First-principles data

InGaZnO4 (R3m) with [Sn_In] = 7.7×10²⁰ cm⁻³ (6.25% of all In sites), crystalline, Ga and Zn in distinct layers, ordered neutral dopants, lattice constants fixed at pristine r2SCAN values, SOC neglected
functional: TASK on r2SCAN geometries
remark: not checked against measurements
number of free electrons per dopant atom: 1

pristine W(110) compared to a-SiO2 with a surface OH density of 4.1 per nm², initial uptake of trimethylaluminium after the inhibitor acetic acid (100 Pa; a full layer wherever it stays), precursor partial pressure 10 Pa
functional: transition-state theory on rev-vdW-DF2//r2SCAN+rVV10 (no better than guessing on published processes)
remark: this method missed its lab check on sticking probabilities; first steps on ideal surfaces, not a film's selectivity; one patch of a glass that a learned potential made; the limits are for a further step that takes 1 s or no time; the slab has a lower form; this approach missed its lab check on selectivity; uptake on SiO2 may be too low; uptake on W(110) is rough
lower limit of the common logarithm of the W(110)-to-SiO2 uptake-rate ratio at 150 °C: -23.1
upper limit of log10(R_W(110)/R_SiO2) for uptake at 150 °C: -19.3

an intermediate of the gas-phase ligand exchange Mo(CH2CHCH2)Cp(CO)2 + AlH3 → MoH(CH2CHCH2)(CO)2 + AlH2Cp, singlet, with both the old and the new bonds
functional: ωB97X-D3(BJ)
distance between the Mo and C atoms whose bond is broken in the reaction: 2.65 Å
molybdenum-carbon bond order from Mayer analysis for the bond that the reaction breaks: 0.48
distance between the Al and H atoms whose bond is broken in the reaction: 1.71 Å
aluminum-hydrogen bond order from Mayer analysis for the bond that the reaction breaks: 0.52
Mo-H bond distance (bond that forms during the reaction): 1.85 Å
Mayer bond order of the Mo–H bond formed in the reaction: 0.44

Si(100)-(2×1):H with one H per dimer atom, GeH4 adsorbed, 1.18 nm² supercell
functional: transition-state theory on HSE06-D3(BJ)//r2SCAN+rVV10
remark: not checked against measurements
log10 of the molecular desorption rate constant in s⁻¹ at 150 °C: 11.9
log10 of the molecular desorption rate constant in s⁻¹ at 250 °C: 12.4
log10 of the molecular desorption rate constant in s⁻¹ at 350 °C: 12.6
log10 of the molecular desorption rate constant in s⁻¹ at 450 °C: 12.8

gas-phase reaction ZrCpCl3 → ZrCl3 + Cp
functional: a collision-limit estimate on ωB97M(2)//PBE0-D3(BJ)
remark: not checked against measurements
log₁₀ of the upper-bound high-pressure-limit rate coefficient in s⁻¹ at 200 °C: -26.1
log₁₀ of the upper-bound high-pressure-limit rate coefficient in s⁻¹ at 300 °C: -18.0
log₁₀ of the upper-bound high-pressure-limit rate coefficient in s⁻¹ at 400 °C: -12.3

H2SO4-mediated In–As bond scission in the InAs model cluster In(OH)2(H2O)-AsH2 in water, with 3 extra waters treated explicitly, 1 mol L⁻¹ preassembled etchant, metal first coordinates the incoming group
functional: PBE0-D3(BJ)/SMD//B3LYP-D4
remark: this method missed its lab check; no saddle was found, so a constrained structure stands in for it; includes the metal's uptake of water; the metal may hold too few waters
fourth transition-state free energy with respect to infinitely separated reactants (indium–arsenic bond cleavage, 25 °C): 0.9 kJ mol⁻¹

Gd-substituted m-phase HfO2 (P21/c) with a Gd cation fraction of 6.25% and a compensating O-vacancy fraction of 1.56%, polar-phase (111) in-plane lattice, ε∥ = 0%, this phase in its lowest-energy epitaxial orientation, single quasirandom Hf30Gd2O63 supercell
functional: r2SCAN+rVV10
remark: the monoclinic phase is strongly distorted
average Bader charge of Gd: 2.22 e
average Bader charge of Hf: 2.73 e
average Bader charge of O: -1.37 e

pair of neutral As and Ir atoms in vacuum, energy: CM frame, scattering: classical, potential: repulsive part, state: lowest found
functional: scalar-relativistic PBE0
remark: not checked against measurements
transport cross section at 100 eV: 4.66 Å²
transport cross section at 300 eV: 3.08 Å²
transport cross section at 1000 eV: 1.74 Å²
transport cross section at 3000 eV: 0.975 Å²

amorphous Ga-Zn-O with Ga:Zn = 1:5, O atom (bonded to 4 Zn; 3.32 Å from the defect) at an O vacancy (charge +2; the missing O was bonded to 4 Zn; nearest metals Zn at 2.3 Å, Zn at 2.7 Å, Zn at 2.8 Å, Zn at 3.4 Å and Zn at 3.7 Å)
functional: HSE06 on r2SCAN geometries
remark: such values missed their lab check; a learned potential made the glass
oxygen-17 quadrupolar coupling C_Q: 2.19 MHz

Si0.5Ge0.5(100)-2×1 passivated with one hydrogen atom per dimer atom, recoil ejection of GeH from the surface, kick 25° from the outward normal at a random open azimuth to the group GeH as a whole, which has 2 Ge-Ge and 1 Ge-Si bonds to the surface and whose Ge lies 1.45 Å below the highest atom, 1.22 nm² cell at 0 K, one trajectory after a recoil of 8.49 eV
functional: r2SCAN molecular dynamics
maximum pull-back force F_max(GeH): 3.73 eV/Å
increase in GeH height at maximum force F_max: 1 Å
ejection angle from the surface normal as the GeH clears the surface: 44 degrees
surface-parallel component of the GeH translational energy at escape: 0.45 eV
E_kin (rot. + vib.) of the outgoing GeH as it escapes the surface: 0.25 eV
kinetic energy of the substrate when the GeH group clears the surface: 0.86 eV

a-TiO2 with a surface OH coverage of 4.1 per nm², reaction Ru(tmm)(CO)3 → Ru(tmm)(CO)2* + CO (Ru(tmm)(CO)3 = tricarbonyl(trimethylenemethane)ruthenium) at a full inhibitor layer of acetylacetone (enol) (bound by Hacac + OH* → C5H7O2* + H2O; 2.0 per nm²), 1.46 nm² slab cell, gas phase at 10 Pa
functional: transition-state theory on HSE06-D3(BJ)//r2SCAN+rVV10
remark: not checked against measurements; an unconfirmed saddle; one patch of a glass that a learned potential made; with estimated vibrations
log10(net TOF / s⁻¹) at 150 °C, without competing reactions: -15.6
log10(net TOF / s⁻¹) at 250 °C, without competing reactions: -12.8
log10(net TOF / s⁻¹) at 350 °C, without competing reactions: -10.8

elementary step CH3C(CH2)(CH3)N* + * → CH3C(CH2)CH3* + N* on Al3Ta(110) with Al termination
functional: rev-vdW-DF2
remark: not checked against measurements
ΔE_rxn (species adsorbed separately): 0.37 eV

amorphous InGaZnO4, H atom (of a hydroxyl; nearest O at 0.983 and 1.71 Å; its O has Zn at 1.97 Å (which has 4 O), Zn at 2.15 Å (5 O), Ga at 2.18 Å (6 O)) at interstitial H (charge -1; as a hydroxyl; nearest metals Zn at 2.5 Å, Ga at 2.6 Å, Ga at 2.6 Å, Zn at 2.7 Å and In at 3.0 Å)
functional: LAK on r2SCAN geometries
remark: such values missed their lab check, which had only other elements; a learned potential made the glass; it may ionize in a larger cell; metals trap two of the electrons, and in HSE06 such forms are almost never as stable as charge +1; includes a lasting rearrangement of the glass
²H NMR quadrupolar coupling parameter C_Q: 0.229 MHz
asymmetry ηQ of the quadrupole coupling tensor: 0.02

an O vacancy in amorphous In-Ga-Zn oxide (In:Ga:Zn = 4:2:3), 168-atom sample no. 2
functional: HSE06 + transition-state theory with r2SCAN prefactors
remark: a learned potential made the glass; not checked against measurements
log10 D (cm²/s) at 100 °C, EF at the CBM, with trapping in charge state 0: -17.0
log10 D (cm²/s) at 200 °C, EF at the CBM, with trapping in charge state 0: -13.6
log10 D (cm²/s) at 300 °C, EF at the CBM, with trapping in charge state 0: -11.4
log10 D (cm²/s) at 400 °C, EF at the CBM, with trapping in charge state 0: -9.9

a-SiO2 with a surface OH coverage of 4.1 per nm², reaction O-H* + Ru(dmbd)(CO)3 → O-Ru(CO)3(dmbd·H)* (Ru(dmbd)(CO)3 = tricarbonyl(2,3-dimethylbutadiene)ruthenium) at a full inhibitor layer of acetic acid (bound by AcOH + OH* → C2H3O2* + H2O; 3.4 per nm²), 1.45 nm² slab cell, gas phase at 10 Pa
functional: transition-state theory on rev-vdW-DF2//r2SCAN+rVV10
remark: not checked against measurements; one patch of a glass that a learned potential made; the slab has a lower form; with estimated vibrations
log10(net TOF / s⁻¹) at 150 °C, without competing reactions: -26.5
log10(net TOF / s⁻¹) at 250 °C, without competing reactions: -21.6
log10(net TOF / s⁻¹) at 350 °C, without competing reactions: -18.2

bare Cu(111) surface, ordered monolayer of the phosphonic acid C10H6F17O3P (R-PO(OH)2 → RPO3* + H2, R = 1H,1H,2H,2H-perfluorodecyl), coverage 2.6 molecules nm⁻², 1 per surface cell
functional: optB88-vdW on rev-vdW-DF2 geometries
remark: this kind of calculation missed its lab check; such changes were mostly too negative; noisy by about 0.05 eV
coating-induced work function change: 0.90 eV

fluorite-type purple plague, r²SCAN geometry
functional: r2SCAN + SOC + Boltzmann transport with a constant mean free path
remark: the same calculation in r2SCAN missed its lab check
apparent carrier conc. n_Hall at 295 K (from magnitude of avg. RH): 2.69 ×10²² cm⁻³
Hall mobility μH at 295 K per nanometer of mean free path: 2.07 cm²/(V s)

SiO2 on 4H-SiC(11-20), C atom (bonded to 4 Si at 1.83 to 1.91 Å; 1.9 Å from the defect's centre; 2.3 Å into the 4H-SiC from the interface) at a Si dangling bond (backed by three C) (charge -1; 0.6 Å into the 4H-SiC from the interface) in a stack
functional: HSE06 ΔSCF
remark: atoms' shifts narrowly missed their lab check; one small model of the interface
C 1s core-level shift relative to the same atom in the defect-free structure: -1.03 eV

TiSi2 (Cmcm), interstitial F, most stable site, F next to 1 Si and 2 Ti
functional: r2SCAN meta-GGA
F Bader charge: -0.98 e
F Bader volume: 8.6 Å^3

gas-phase reaction [LiEt]2 → 2 LiEt
functional: a collision-limit estimate on PBE0-D3(BJ)
remark: not checked against measurements
log₁₀ of the upper-bound high-pressure-limit rate coefficient in s⁻¹ at 200 °C: -3.9
log₁₀ of the upper-bound high-pressure-limit rate coefficient in s⁻¹ at 300 °C: 0.0
log₁₀ of the upper-bound high-pressure-limit rate coefficient in s⁻¹ at 400 °C: 2.7

bare monoclinic ZrO2(-111) substrate, ordered monolayer of the phosphonic acid C11H25O3P (R-PO(OH)2 → RPO3H* + H*, R = undecyl, H* on a surface anion)
functional: rev-vdW-DF2
remark: not checked against measurements; a small difference, which magnifies errors; at one density or more, a proton has passed between the heads, so the equation gives their average form; at one density or more, protons moved, so the layer isn't quite the equation's product
differential reaction energy per molecule from 2.25 to 4.51 molecules/nm² (negative = favorable): -2.5 eV

B1 magnesium oxide, Hf_Mg, charge +2, defect conc. 1E20 cm-3, w/o free-carrier scattering
functional: r2SCAN + T-matrix and Boltzmann transport
remark: this method missed its lab check on dopants that give free carriers; the defect's scattering is probably a little low
average defect scattering rate of 2 THz phonons from the force-constant difference alone: 0.049 ns⁻¹
average defect scattering rate of 3 THz phonons from the force-constant difference alone: 0.42 ns⁻¹
average defect scattering rate of 4 THz phonons from the force-constant difference alone: 1.6 ns⁻¹
average defect scattering rate of 6 THz phonons from the force-constant difference alone: 9.2 ns⁻¹
average defect scattering rate of 8 THz phonons from the force-constant difference alone: 78 ns⁻¹
average defect scattering rate of 12 THz phonons from the force-constant difference alone: 190 ns⁻¹

organosilica glass (SiCOH) with Si:CH3 = 3:1 (model composition Si30C10O55H30), one CO molecule, at the limiting constriction of one model cell, a ring with 11 Si and 11 O, centered 1.73 Å from the closest atom of the gas-free glass, tightest contact O–H at 2.29 Å
functional: r2SCAN on r2SCAN+rVV10 geometries
remark: not checked against measurements; the glass is a bond-switching model
gas permeation barrier, taken as the maximum insertion energy along the easiest path through the glass with respect to the free gas: 0.73 eV
activation energy for diffusion, from the most stable site to the top of the easiest path through the glass: 0.83 eV

amorphous In-Ga-Zn oxide (In:Ga:Zn = 1:2:1), Zn atom (bonded to 4 O; 3.56 Å from the defect) at interstitial H (charge -1; as H on metal; nearest metals In at 1.8 Å, Ga at 2.2 Å, Ga at 2.7 Å, Zn at 3.1 Å and In at 3.1 Å)
functional: r2SCAN meta-GGA
remark: such values missed their lab check; a learned potential made the glass; usually not the lowest form at this charge
⁶⁷Zn quadrupole coupling constant (C_Q): -14.3 MHz
asymmetry ηQ of the quadrupole coupling tensor: 0.12

an isolated pair of neutral Ca and Y atoms, lowest electronic state found, positive if the Y end is positive
functional: scalar-relativistic r2SCAN
dipole moment at R = 0.6 Å: 1.44 D
dipole moment at R = 0.7 Å: 1.32 D
dipole moment at R = 0.8 Å: 1.35 D
dipole moment at R = 0.9 Å: 1.29 D
dipole moment at R = 1 Å: 0.72 D
dipole moment at R = 1.1 Å: 0.08 D

Al in place of one Si atom 3.0 Å below the Co/Si-terminated CoSi(100) surface
functional: BEEF-vdW on rescaled rev-vdW-DF2 geometries
remark: the same calculation in rev-vdW-DF2 missed its lab check on pure metals; the clean slab may be magnetic
substitution energy of Al for Si relative to bulk Al and bulk Si: 0.05 eV

substitutional Hf at the W site 1.2 Å below the Si-terminated (112) surface of tetragonal WSi2
functional: rev-vdW-DF2
remark: this method missed its lab check on pure metals
substitution energy of Hf for W relative to bulk Hf and bulk W: -0.26 eV
segregation energy E_seg with respect to the same type of site at a depth of 5.1 Å (negative if this site is favoured): -0.54 eV

reaction Ni(iPr-dad)* → Ni(CH3CH(CH3)NCHCHNC(CH3)CH3)* + H* on Ni(111), iPr-dad: 1,4-diisopropyl-1,4-diazabutadiene
functional: harmonic transition-state theory on optB88-vdW//rev-vdW-DF2
remark: the same calculation in rev-vdW-DF2 missed its lab check on barriers
decadic logarithm of the forward rate coefficient in s⁻¹ at 200 °C: 7.8
decadic logarithm of the forward rate coefficient in s⁻¹ at 300 °C: 8.8
decadic logarithm of the forward rate coefficient in s⁻¹ at 400 °C: 9.4
log10 of the site-normalized backward rate constant in s⁻¹ at unit coverages, 300 °C: 7.5

monoclinic (P21/c) Hf0.5Zr0.5O2 with In on 3.12% of the cation sites and Ta on 3.12% of the cation sites, stress-free, one quasi-random Hf15Zr15InTaO64 cell
functional: r2SCAN+rVV10
monoclinic angle β: 99.1 degrees
crystal volume per cation-sublattice site: 34.58 Å^3

pair of neutral O and Na atoms in vacuum, lowest electronic state found, head-on collision, vs. center-of-mass energy
functional: scalar-relativistic MP2
remark: not checked against measurements
minimum internuclear distance at a collision energy of 1 eV: 1.419 Å
minimum internuclear distance at a collision energy of 3 eV: 1.337 Å
minimum internuclear distance at a collision energy of 30 eV: 0.907 Å
minimum internuclear distance at a collision energy of 100 eV: 0.648 Å
minimum internuclear distance at a collision energy of 300 eV: 0.4651 Å
minimum internuclear distance at a collision energy of 1000 eV: 0.2927 Å

gas-phase reaction MoCl4(OH) → MoCl3(OH) + Cl
functional: ωB97M-V//PBE0-D3(BJ)
enthalpy of bond dissociation at 298 K: 201.0 kJ mol⁻¹
G(products) − G(reactants) at 298 K and 1 bar: 159 kJ mol⁻¹
G(products) − G(reactants) at 500 K and 1 bar: 130 kJ mol⁻¹
G(products) − G(reactants) at 700 K and 1 bar: 101 kJ mol⁻¹

gas-phase reaction Ga(OAc) → Ga + OAc
functional: ωB97M-V//PBE0-D3(BJ)
remark: not checked against measurements
enthalpy of bond dissociation at 298 K: 460.3 kJ mol⁻¹
G(products) − G(reactants) at 298 K and 1 bar: 423 kJ mol⁻¹
G(products) − G(reactants) at 500 K and 1 bar: 397 kJ mol⁻¹
G(products) − G(reactants) at 700 K and 1 bar: 371 kJ mol⁻¹